When CrPt3 (space group P63/mmc, no. 194) (on the lattice of CrCo3) is calculated with DFT-r2SCAN, the calculated band gap is 0.00 eV.

We ran HSE06+D3 on ordered Zr0.75Ti0.25S2 (space group R-3m, no. 166) (at 2 GPa) and found that its calculated smallest direct gap is 1.069 eV.

We ran DFT-PBEsol on Hf4Zr4Mo3WIr4 (space group P-43m) (-1.5% biaxial strain in the (001) plane) and found that its density of states within about 0.4 eV of the Fermi level is 0.732 states/eV per atom, its energy relative to the unstrained cell is 9.077 meV/atom and its mean in-plane stress, positive in tension is -5.846 GPa.

When Fe7Ni2 (space group P-31m, no. 162) is calculated with MEAM (force field) (remark: without LO-TO splitting), the top optical phonon is 251 cm⁻¹.

When B6PBi3Sb2 (space group P3m1, no. 156) is calculated with GAM, the volume is 18.4 Å³ per atom.

When Sc2S2Te (space group I4/mmm) is calculated with DFT (LDA) (remark: doubtful: it includes the strain energy of another functional's geometry), the energy of formation is -1.55 eV per atom.

When BaAg2IrF8 (space group P2/m, no. 10) (+1.5% biaxial strain in the (100) plane) is calculated with DFT-r2SCAN, the longest distance from F to its first shell of neighbours is 2.924 Å and the strain normal to the (100) plane is -1.416 %.

We ran HSE06+D3(BJ) on C2H5Cl (space group P21/c, no. 14) (at 3 GPa) (remark: without LO-TO splitting) and found that its top optical phonon is 3224 cm⁻¹.

When ordered WSTe0.75Se0.25 (space group Cm, no. 8) is calculated with HSE06+D3(BJ), the calculated smallest direct gap is 0.477 eV.

When MoCoGe (space group Pnma, no. 62) is calculated with DFT-PBEsol, the volume is 13.1 Å³ per atom.

We ran SCAN on Ba3Ga2O6 (space group I4/mmm, no. 139) (at 20 GPa) and found that its calculated smallest direct gap is 2.301 eV.

When ordered SrAuIn0.5Ga2.5 (space group C2, no. 5) (on the lattice of Sr2Zn2InGa5) is calculated with BLYP, the calculated band gap is 0.00 eV.

We ran DFT-PBEsol on ordered In0.2Al0.8As0.8Sb0.2 (space group R3m, no. 160) (+1% biaxial strain in the (0001) plane) and found that its volume is 25.5 Å³ per atom.

When BaCu2TiS4 (space group I222) is calculated with MACE-MPA-0 (machine-learned potential) (remark: without LO-TO splitting), the top optical phonon is 378 cm⁻¹.

We ran DFT-PBEsol on Nd2MnReSn2 (space group P-4m2) (remark: doubtful) and found that its density of states within about 0.2 eV of the Fermi level is 2.381 states/eV per atom, its spin polarisation near the Fermi level is 67.07 % and its largest spin moment on one atom is 3.120 μB.

We ran r2SCAN+rVV10 on Al3Ga4N4P3 (space group Imm2, no. 44) (+4.5% uniaxial strain along [010], other dimensions held) and found that its energy relative to the unstrained cell is 22.05 meV/atom and its uniaxial stress, positive in tension is 10.37 GPa.

We ran DFT-r2SCAN on CsAgS3 (space group C2/c, no. 15) (remark: doubtful) and found that its hole mass (harmonic mean over directions) is 1.883 m_e.

We ran r2SCAN+D3(BJ) on C2H6Hg2O6S2 (space group C2/c) and found that its lattice constant a is 14.54 Å, its lattice constant b is 8.460 Å, its lattice constant c is 8.827 Å, its density is 4.422 g/cm³, its mean distance to the nearest neighbour is 1.384 Å and its β of the conventional cell is 125.1 °.

When C2H4Sb4 (space group P21/c) is calculated with rVV10, the lowest optical phonon at the zone centre (negative if imaginary) is 18.46 cm⁻¹.

We ran DFT-PBEsol on Nb4ReMo (space group Cmmm) (at 3 GPa) and found that its volume is 16.3 Å³ per atom.

When ordered Mg0.6Hg0.4Se (space group I-4m2, no. 119) is calculated with LAK, the hole mass (harmonic mean over directions) is 0.455 m_e.

When Co3Ga2Al (space group P4/mmm, no. 123) is calculated with DFT-PBEsol, the volume is 11.4 Å³ per atom.

When La4PdO7 (space group C2/m, no. 12) (-1.5% uniaxial strain along [100]) is calculated with DFT-PBEsol, the mean electron mass is 0.47 electron masses.

When Ba4CuAgSi6 (space group Fmm2) is calculated with DFT-PBEsol, the bulk modulus is 58 GPa.